DFT results

quartz (silica) (P3₂21), (0001) surface, 7.3 Å thick
functional: HSE06@PBE
E_vac − E_CBM: 4.3 eV
experiment: SiO2 (amorphous): electron affinity 0.9 eV (300 K, approximate)

Sc₄InN₅ (Immm), (0 1 0) surface, 6.8 Å thick
functional: HSE06
E_vac − E_CBM: 2.5 eV

MgCdZn₂S₄ (P3m1), (112̄0) surface, 9.8 Å thick
functional: PBE
E_vac − E_CBM: 3.6 eV

CsLiTeO₄ (I4̄), (1 0 0) surface, 15.1 Å thick
functional: PBE
E_vac − E_CBM: 4.2 eV